PET-OMat-S (machine-learned potential) gives Pt2PdFe9 (P4/mmm) (uniaxial [001] strain of -0.5%) an E(ε) − E(0) of 0.003 meV per atom and an applied uniaxial stress (σ > 0 for tension) of -0.047 GPa.

MACE-MPA-0 (machine-learned potential) gives Mg2Sc6O (Fm-3m) (-2.4% biaxial strain in the (001) plane) an E(ε) − E(0) of 5.357 meV per atom and a mean biaxial stress (tension positive) of -1.831 GPa.